Q: What does PBEsol give for ordered Cd₀.₂₅Zn₀.₇₅S (space group P4̄3m, cubic)?
A: The mean atomic volume is 20.6 A^3/atom.

Task: estimate the PBEsol result for VMoN2 (space group P-6m2) (+2% biaxial strain in the (0001) plane) (remark: without LO-TO splitting).
Answer: maximum zone-center phonon frequency (no LO-TO splitting) 619 cm^-1

Task: estimate the PBE result for Ag₂Se (silver selenide) (space group Cmce, orthorhombic) (remark: doubtful: it relaxed to a cell whose proportions differ from the given one's by over 8%).
Answer: DOS within ~0.4 eV of EF 0.097 states/eV per atom, GH 8.05 GPa, Young's modulus (Voigt–Reuss–Hill average) 23.05 GPa, relative energy vs. the Cmcm polymorph 31.56 meV/atom, isotropic Poisson ratio (VRH) 0.432 and isotropic aggregate VP 2.969 km/s

Task: estimate the r²SCAN result for ordered Ge₁.₅Si₁.₅N₄ (space group P31c, trigonal) (+1% isotropic strain within the (0001) plane).
Answer: electron effective mass m* 0.36 m₀

Task: estimate the revPBE result for Bi1 Cu2 Sb1 (space group P6̄m2, hexagonal).
Answer: DOS within ~0.2 eV of EF 0.423 states/eV per atom and average electron speed at the Fermi level 7.754 10⁵ m/s

Task: estimate the PBE result for As5 Ba1 Mn9 (space group P6₃/mmc, hexagonal).
Answer: lattice constant a 7.169 angstrom and lattice parameter c 10.69 angstrom

Q: What does PET-OMat-S (machine-learned potential) give for Co1 Mn1 Ti1 V1 (space group P4mm, tetragonal)?
A: The min. optical phonon freq. at Γ (imag. as negative) is 153.1 cm^-1.

Q: What does PBE give for ordered AlP₀.₅As₀.₅ (space group R3m, rhombohedral) (ε_[11̄00] = -0.5%, uniaxial)?
A: The calculated band gap is 1.32 eV.

Q: What does BLYP give for ordered AlP₀.₇₅As₀.₂₅ (space group R3m, rhombohedral) (under +4.5% shear between [11̄00] and [0001])?
A: The directional harmonic mean hole mass ⟨1/mh*⟩⁻¹ is 0.338 m₀, the strain energy is 6.119 meV/atom and the stress in shear is 1.946 GPa.

Task: estimate the PBEsol result for V2WCN2 (space group Amm2) (+4.5% biaxial strain in the (001) plane).
Answer: longest V bond length in the first coordination shell 2.184 angstrom and lattice strain perpendicular to the (001) planes -2.066 %

Q: What does r²SCAN give for Pb2STe (space group Pmm2) (-3% biaxial strain in the (100) plane)?
A: The electron effective mass m* is 0.21 m₀.

Task: estimate the LDA (VWN) result for L12 PdFe3 (space group Pm-3m) (remark: doubtful).
Answer: average electron speed at the Fermi level 2.802 10⁵ m/s

Task: estimate the PBEsol+D3(BJ) result for ordered AlP₀.₆As₀.₄ (space group I4̄m2, tetragonal).
Answer: incompressibility 83 GPa

Task: estimate the PBEsol result for La1 Nb2 O8 Y1 (space group C2, monoclinic) (under +6.75% shear between [100] and [010]) (remark: doubtful).
Answer: directional harmonic mean hole mass ⟨1/mh*⟩⁻¹ 1.843 m₀

Task: estimate the rSCAN result for hexagonal WO3 (space group P6/mmm) (remark: doubtful: it includes the strain energy of another functional's geometry).
Answer: ΔHf -2.29 eV/atom
In the lab, WO3 (P21/c) shows a formation enthalpy of -201.45 kcal/mol (298 K, yellow form).

Task: estimate the TPSS result for rock-salt hafnium carbide.
Answer: DOS within ~0.2 eV of EF 0.139 states/eV per atom